| compound | symmetry | theory | result |
|---|---|---|---|
| HgBa₂O₂Br₂ | C2/m, monoclinic | HSE | lattice constant a 12.19 Å; lattice constant b 4.296 Å; lattice constant c 8.415 Å; density 5.904 g/cm³; mean distance to the nearest neighbour 2.577 Å; β of the conventional cell 121.6 ° |
| Cu₃Ag | P4/nmm, tetragonal | r²SCAN | lattice constant a 2.757 Å; lattice constant c 13.65 Å; density 9.557 g/cm³; mean distance to the nearest neighbour 2.537 Å; shortest distance between two atoms 2.477 Å |